Computed values

Task: estimate the SevenNet-l3i5 (machine-learned potential) result for LiNa2CuSe2 (P-6m2) (+1% biaxial strain in the (0001) plane).
Answer: volume per atom 20.4 Å^3/atom

Q: What does MACE-MPA-0 (machine-learned potential) give for GeSnS4 (I-4) (remark: without LO-TO splitting)?
A: The ω_max(Γ) is 353 cm-1.

Task: estimate the LDA result for RuCoAl2 (P4/mmm).
Answer: formation enthalpy -0.67 eV/atom

Q: What does PBEsol give for GaAlPSb (R3m) (ε_biax = +3% in the (10-10) plane)?
A: The lattice strain Δd/d0 of the (10-10) planes is -1.856 %.